DFT results

CuZnSe2 (P3m1) / r²SCAN / width of hyperbolic range: 0.04 eV / mean interband ε2 from 800 to 2500 nm: 13
Ru2Ge (Pnma) / r²SCAN / width of hyperbolic range: 0.00 eV / mean interband ε2 from 800 to 2500 nm: 51
HgPt (P4/mmm) / r²SCAN / width of hyperbolic range: 0.00 eV / mean interband ε2 from 800 to 2500 nm: 12
Zn3Ir2RhY3 (P-62m) / r²SCAN / width of hyperbolic range: 0.00 eV / mean interband ε2 from 800 to 2500 nm: 41
Al2Cu2La (I4/mmm) / r²SCAN / width of hyperbolic range: 0.00 eV / mean interband ε2 from 800 to 2500 nm: 30
Sr3Ir2In3 (Cmcm) / r²SCAN / width of hyperbolic range: 0.00 eV / mean interband ε2 from 800 to 2500 nm: 33
Pt3IrB2 (C2/m) / r²SCAN / width of hyperbolic range: 0.00 eV / mean interband ε2 from 800 to 2500 nm: 37
IrMo3Ti4 (Pmmm) / r²SCAN / width of hyperbolic range: 0.00 eV / mean interband ε2 from 800 to 2500 nm: 38
Fe3Mn (P-6m2) / r²SCAN / width of hyperbolic range: 0.00 eV / mean interband ε2 from 800 to 2500 nm: 21
AuPd2Te4 (C2/m) / r2SCAN+rVV10 / width of hyperbolic range: 0.00 eV / mean interband ε2 from 800 to 2500 nm: 50
CuZrY (Cmcm) / r²SCAN / width of hyperbolic range: 0.00 eV / mean interband ε2 from 800 to 2500 nm: 44
Sm-type thulium / r²SCAN / width of hyperbolic range: 0.08 eV / mean interband ε2 from 800 to 2500 nm: 29
CuNi9Sc2 (P4/mmm) / r²SCAN / width of hyperbolic range: 0.00 eV / mean interband ε2 from 800 to 2500 nm: 44
PtNiCaGe2 (I-4m2) / r²SCAN / width of hyperbolic range: 0.00 eV / mean interband ε2 from 800 to 2500 nm: 27
ZnMg14Si (Amm2) / r²SCAN / width of hyperbolic range: 0.00 eV / mean interband ε2 from 800 to 2500 nm: 87
La2NiAg2 (C2/m) / r²SCAN / width of hyperbolic range: 0.00 eV / mean interband ε2 from 800 to 2500 nm: 39
Ba6Au5As (Immm) / r²SCAN / width of hyperbolic range: 0.00 eV / mean interband ε2 from 800 to 2500 nm: 18
BaPtSn4 (Cmcm) / r²SCAN / width of hyperbolic range: 0.00 eV / mean interband ε2 from 800 to 2500 nm: 46
Mg6CaSi2 (P4/mmm) / r²SCAN / width of hyperbolic range: 0.00 eV / mean interband ε2 from 800 to 2500 nm: 31
Hf4InSn (Cmmm) / r²SCAN / width of hyperbolic range: 0.00 eV / mean interband ε2 from 800 to 2500 nm: 27
Y2PtCuAl4 (Amm2) / r²SCAN / width of hyperbolic range: 0.00 eV / mean interband ε2 from 800 to 2500 nm: 24
CaY (R-3m) / r²SCAN / width of hyperbolic range: 0.00 eV / mean interband ε2 from 800 to 2500 nm: 28
BiAl2Au2 (I4/mmm) / r²SCAN / width of hyperbolic range: 0.00 eV / mean interband ε2 from 800 to 2500 nm: 55
Sn3CoCa (I4mm) / r²SCAN / width of hyperbolic range: 0.00 eV / mean interband ε2 from 800 to 2500 nm: 35
SrAu2Sn2 (P21/m) / r²SCAN / width of hyperbolic range: 0.00 eV / mean interband ε2 from 800 to 2500 nm: 28
BiAu3La (Cmcm) / r²SCAN / width of hyperbolic range: 0.00 eV / mean interband ε2 from 800 to 2500 nm: 38
Li2Mg2RhPdZn2 (P-4m2) / r²SCAN / width of hyperbolic range: 0.00 eV / mean interband ε2 from 800 to 2500 nm: 28
Zn3IrLa2Ge4 (P-4m2) / r²SCAN / width of hyperbolic range: 0.00 eV / mean interband ε2 from 800 to 2500 nm: 41
Al2Fe9V (P4/mmm) / r²SCAN / width of hyperbolic range: 0.00 eV / mean interband ε2 from 800 to 2500 nm: 52
LaBa3O4 (C2/m) / r²SCAN / width of hyperbolic range: 0.00 eV / mean interband ε2 from 800 to 2500 nm: 0.47
NbPd14Ag (P4/mmm) / r²SCAN / width of hyperbolic range: 0.00 eV / mean interband ε2 from 800 to 2500 nm: 63
Ca2Pd5Ga5 (Pmmm) / r²SCAN / width of hyperbolic range: 0.00 eV / mean interband ε2 from 800 to 2500 nm: 42